Calculated properties

Within r2SCAN+rVV10, a Pt3Sn(111) coating on NaF(001) (rock salt type) is found to have a spacing of 2.68 Å. AlAs(110) with an Ag overlayer was studied in DFT (r2SCAN), where its interface energy equals 1.00 J/m². Within r2SCAN+rVV10, P-6m2 MoP(0001) on Cmc21 Ag2GeS3(010) is found to have a shortest distance across of 2.40 Å and an interface dipole of -1.06 eV. Within hybrid DFT (HSE06), beryllium substituted for aluminum or indium at the interface between In0.5Al0.5As and the InP(001) substrate (1.43 x 10^14 cm^-2) is found to have a segregation energy (from the interior of InP) of -0.18 eV, a segregation energy (from the interior of In0.5Al0.5As) of -0.03 eV and a partition energy (inside In0.5Al0.5As less inside InP) of -0.15 eV. PtSeS on Mo0.75W0.25S2 was studied in r2SCAN+rVV10, where its binding energy equals 16.02 meV/Å², its spacing equals 3.358 Å and its interface dipole equals 0.032 eV. Within r2SCAN with HSE06 band edges, Si(110) with a NiSi overlayer, with interfacial P (remark: this method failed its lab check) is found to have an electron barrier of 0.35 eV and a hole barrier of 0.77 eV. Within r2SCAN+rVV10 with HSE06 band edges, a TiN(001) coating on ZrO2-ended BaZrO3(001) (cubic perovskite type) is found to have an electron barrier of 0.93 eV. Within r2SCAN+rVV10, CoS2(100) [Pa-3]/Cs2S3(010) [Cmc21] (remark: this method failed a lab check: work of separation) is found to have a work of separation of 0.40 J/m². Li(110) on WSi2(001) (molybdenum disilicide structure) was studied in r2SCAN+rVV10 (remark: this method failed its lab check), where its work of separation equals 2.33 J/m², its work of adhesion (at most twice the metal's surface energy) equals 1.10 J/m² and its contact angle equals 0 degrees. TaO2(100) [P42/mnm]/FeNi3(111) [Pm-3m] was studied in r2SCAN+rVV10, where its work of separation equals 1.95 J/m², its shortest distance across equals 1.97 Å and its contact potential equals -0.60 eV. Within r2SCAN+rVV10, 4H SiC(10-10)/CsAgO(100) [I4/m] is found to have a work of separation of 1.73 J/m², a shortest distance across of 1.63 Å and an interface dipole of 2.84 eV. Within r2SCAN+rVV10 with HSE06 band edges, a Cu(001) coating on CdF2(110) (fluorite type) is found to have an electron barrier of 0.74 eV. IrSn2 on AlGaAs2(110) was studied in r2SCAN with HSE06 band edges (remark: this method failed its lab check), where its electron barrier equals 1.02 eV and its hole barrier equals 0.72 eV. Within DFT (r2SCAN), α-Ga2O3(11-20) with a Nb3In overlayer is found to have an interface energy of -2.16 J/m². Within r2SCAN+rVV10, Pt2Te3(0001) [R-3m]/Pr2O2Se(0001) [P-3m1] is found to have a shortest distance across of 3.36 Å and an interface dipole of 0.39 eV. Within DFT (r2SCAN), ZnO(0001) with a MoP overlayer is found to have an interface energy of 1.04 J/m². Within DFT (r2SCAN), Au on AlAs(001) is found to have an interface energy of 0.39 J/m². the In0.375Al0.625As0.25Sb0.75–AlAs0.25Sb0.75 heterointerface, pseudomorphic on Al0.0625Ga0.9375Sb(001) was studied in HSE06 + spin-orbit coupling, where its electron barrier from the first layer into the second equals -0.004 eV, its hole barrier from the first layer into the second equals 0.199 eV, its calculated first layer's gap equals 1.180 eV and its calculated second layer's gap equals 1.375 eV. Within r2SCAN+rVV10, HgCdTe2(001) [P-4m2] [zincblende (100)]/Ca4Bi2O(001) [I4/mmm] is found to have a work of separation of 0.65 J/m², a shortest distance across of 3.03 Å and an interface dipole of 0.92 eV. MoO2(10-1) [P21/c]/YGe(010) [Cmcm] was studied in r2SCAN+rVV10, where its work of separation equals 2.20 J/m², its shortest distance across equals 2.11 Å and its contact potential equals 3.61 eV. Within r2SCAN+rVV10, Ga2AsP(100) [P-4m2] [zincblende (110)]/InGaP2(100) [P-4m2] [zincblende (110)] is found to have a work of separation of 1.94 J/m², a shortest distance across of 2.36 Å and an interface dipole of -0.12 eV. AlGaN2(000-1) with a MoIr3 overlayer was studied in DFT (r2SCAN), where its interface energy equals 2.18 J/m². Within r2SCAN+rVV10, In(101) [I4/mmm]/CdGeAs2(101) [I-42d] (remark: this method failed a lab check: work of separation) is found to have a work of separation of 0.85 J/m². Within hybrid DFT (HSE06), Cl_i at the WSi2(110)/Si(001) interface (1.12 x 10^14 cm^-2) (remark: another sort of site lies lower; an idealized interface; the same calculation in r2SCAN failed its lab check) is found to have an energy relative to the main interface site (as an interstitial, in the interior of Si) of 2.82 eV, an energy relative to the main interface site (as an interstitial, in the interface) of 0.00 eV, an energy relative to the main interface site (in place of Si, in the first atomic layer of WSi2) of -0.07 eV and an energy relative to the main interface site (as an interstitial, in the interior of WSi2) of 8.73 eV. Within r2SCAN+rVV10 with HSE06 band edges, a HfRu(100) [Pm-3m]/AgInO2(01-12) [R-3m] stack (remark: this method failed a lab check: a barrier's change between two metals on one substrate) is found to have an electron barrier of -0.41 eV and a hole barrier of 2.03 eV. Lu2O3(100) [Ia-3]/BaSe3(001) [P-421m] was studied in r2SCAN+rVV10, where its work of separation equals 0.82 J/m², its shortest distance across equals 2.48 Å and its interface dipole equals -0.34 eV. Within DFT (r2SCAN), ZrGa2 on diamond(001) is found to have an interface energy of 4.04 J/m². a GaO2H(100) [Pnma]/SnO2(110) [P42/mnm] heterostructure was studied in r2SCAN+rVV10 with HSE06 band edges, where its valence offset (film less substrate) equals 0.00 eV and its conduction offset (film less substrate) equals 2.68 eV. the Bi(01-12)–1L-GaSe interface was studied in r2SCAN+rVV10, where its unrelaxed work of separation equals 0.290 J/m², its work function of the contact equals 4.160 eV and its change of vacuum level on adding the sheet equals -0.010 eV. Within r2SCAN with HSE06 band edges, Si(110) with a MoSi2 overlayer, with interfacial H (remark: this method failed its lab check) is found to have an electron barrier of 0.57 eV and a hole barrier of 0.55 eV. Within r2SCAN+rVV10, Tm(0001) [P63/mmc]/HfGeTe4(010) [Cmc21] is found to have a shortest distance across of 2.76 Å and an interface dipole of -0.79 eV. CuTe(001) [Pmmn]/Zn2V2O7(110) [C2/m] was studied in r2SCAN+rVV10 (remark: this method failed a lab check: work of separation), where its work of separation equals 0.27 J/m².